{"compound": "thermal ALD of WSi₂ on Si-terminated tetragonal WSi₂(112) using WOF₄, SiCl₄ and H₂ in sequence", "system": "doses: 10 Pa for 2 s then 100 Pa for 10 s then 100 Pa for 10 s, with 5 s purges", "method": "a mean-field microkinetic model on rev-vdW-DF2 (worse than guessing on published processes)", "remark": "this model missed its lab check; some by-products' volatility is assumed; saturation is unsure, as dense layers rebuild the surface; no growth of WSi2, with solid SiO2 favoured; that may be false, as this functional puts deposition too far uphill; not yet steady", "net Si growth per cycle (200 °C) [atoms/nm²]": 0.00, "net W growth per cycle (200 °C) [atoms/nm²]": 0.0066, "net Si growth per cycle (400 °C) [atoms/nm²]": 0.086, "net W growth per cycle (400 °C) [atoms/nm²]": 0.014}